Calculated properties

compound; space group; case; method; magnetic moment [μB/atom]
Co6Li2CdSi3; Cmmm, #65; lattice fixed to that of Co6Zn2CdSi3; HSE06 hybrid DFT; 0.3